DFT results

an AgO2Tl(11-20) slab [R-3m, No. 166] (film thickness 3.4 Å) was studied in HSE06 (remark: doubtful: this k-mesh is coarse for a metal), where its ionization potential equals 6.29 eV.
Within r2SCAN, C2GeSi4 [Cm, No. 8] is found to have a length of lattice vector a of 5.857 Å, a b of 3.381 Å and a lattice parameter c of 20.41 Å.
Within HSE06, SSeTlY [P6_3mc, No. 186] is found to have a computed E_g^dir of 3.105 eV and a hole eff. mass (directional harmonic avg.) of 0.313 mₑ.
A neutral Al vacancy in Zn2CrAl3O8 [R-3m] (28-atom cell) was studied in r2SCAN, where its total magnetic moment per cell equals 3 μ_B and its maximum atom-resolved spin moment equals 1.629 μ_B.
Within r2SCAN, a CoFeMnNi(1 0 0) slab [I-4m2, No. 119] (film thickness 3.5 Å) is found to have a density of electronic states g(E) within roughly 0.2 eV on either side of the Fermi level of 0.857 states/eV per atom, a spin polarization near E_F of -70.80 % and a maximum atom-resolved spin moment of 4.046 μ_B.
A (100) film of LaZnGa3 (about 9 Å thick, with Tl for the outermost Ga) was studied in PBEsol, where its electron work function equals 3.93 eV.
a Mn2Ni9Pt(0001) slab [P-3m1, No. 164] (film thickness 18.4 Å) was studied in r2SCAN, where its density of electronic states g(E) within roughly 0.2 eV on either side of the Fermi level equals 0.778 states/eV per atom and its maximum atom-resolved spin moment equals 3.914 μ_B.
Neutral V(Ti) in Al2Nb2Ti [P4/mbm, No. 127] (30-site supercell) was studied in r2SCAN+SOC, where its density of electronic states g(E) within roughly 0.4 eV on either side of the Fermi level equals 0.764 states/eV per atom.
Ge(As) (4-fold site) in As2Mg4P2Pb [P4/mmm, No. 123] (1/8 substitution) was studied in PBEsol, where its density of electronic states g(E) within roughly 0.4 eV on either side of the Fermi level equals 0.447 states/eV per atom.
Within HSE06, a NiSiZr(1 0 0) slab [Imm2, No. 44] (film thickness 7.8 Å) is found to have a computed electronic band gap of 0.00 eV.
Within rVV10, TaWSe4 [Pmma] is found to have an E_form of -0.58 eV/atom.
Al2GaO6Sc [R3, No. 146] was studied in PBEsol, where its hole eff. mass (directional harmonic avg.) equals 1.631 mₑ, its Hill-averaged shear modulus G_H equals 106.2 GPa, its E_VRH equals 273.9 GPa, its c11 equals 389.1 GPa, its c12 equals 174.3 GPa and its c13 equals 123.3 GPa.